Computed values

Q: What does rev-vdW-DF2 give for the reaction RuCl2(CO)3* → RuCl2(CO)2* + CO* on Ru/Si-terminated CsCl-type RuSi(110) precovered with 3.1 N(CH3)2 per nm² (periodic surface cell of 0.97 square nanometres) (remark: the surface itself rearranges; the layer rearranges into a higher form than its reference, and a lower one may exist; further bonds break past the saddle)?
A: The length of the breaking Ru-C bond in the transition state is 2.85 Å, the net Bader charge of the adsorbate at the transition state is -1.31 e and the ZPE difference between transition state and initial state is 0.00 eV.

Task: estimate the rev-vdW-DF2 result for the reaction Ru(C6H6)(chd)* → Ru(chd)* + C6H6* on Al-terminated RuAl(100) precovered with 16.1 H per nm² (1.61 nm² cell, chd: 1,3-cyclohexadiene) (remark: DFT didn't follow the whole path).
Answer: length of the breaking Ru-C bond in the transition state 2.22 Å, imaginary frequency of the transition state (magnitude, rigid slab) 85 cm-1, net Bader charge of the adsorbate at the transition state -1.05 e and ZPE difference between transition state and initial state -0.05 eV